Calculations on the (110) surface of Fe2Ni3Cu (space group P4/mmm) (3.5 Å film) with EAM (force field) yield a surface energy of 1.73 J/m2.
Calculations on a Fr5HF4(001) slab (space group I4/m) (6.1 Å film) with DFT-PBEsol yield a surface energy of 0.10 J/m2.
Calculations on an YScSn(001) slab (space group P4/nmm) (8.1 Å film) with SevenNet-0 (machine-learned potential) yield a surface energy of 0.69 J/m2.
With DFT-PBEsol, we obtain for a ScInS2(11-20) slab (space group P63/mmc) (9.2 Å film) a surface energy of 0.68 J/m2.
Calculations on a hexagonal Laves phase TaV2(10-10) slab (8.7 Å film) with DFT-HSE06 (remark: doubtful: it includes the strain energy of another functional's geometry) yield a surface energy of 3.04 J/m2.
Calculations on a MgZr3N4(100) slab (space group I4/mmm) (11.3 Å film) with r2SCAN+D3(BJ) yield a surface energy of 1.89 J/m2.
Calculations on a Rb2CrCl4(100) slab (space group I4/mmm) (9.9 Å film) with DFT-r2SCAN yield a surface energy of 0.21 J/m2.
With MACE-MPA-0 (machine-learned potential), we obtain for a SrAgVTe3(010) slab (space group P21/m) (6.3 Å film) a surface energy of 0.44 J/m2.
Calculations on a W3Cr2(110) slab (space group P4/mmm) (6.4 Å film) with r2SCAN+rVV10 (remark: doubtful: it includes the strain energy of another functional's geometry) yield a surface energy of 3.90 J/m2.
With BLYP, we obtain for a CaAg4Zn2(101) slab (space group I4/mmm) (12.5 Å film) (remark: doubtful: it includes the strain energy of another functional's geometry) a surface energy of 0.45 J/m2.
Calculations on a ScPdGa(11-20) slab (space group P-6m2) (13.1 Å film) with MACE-MPA-0 (machine-learned potential) yield a surface energy of 1.31 J/m2.
With DFT-PBEsol, we obtain for a Zr3ZnN(110) slab (space group Cmcm) (6.4 Å film) a surface energy of 2.20 J/m2.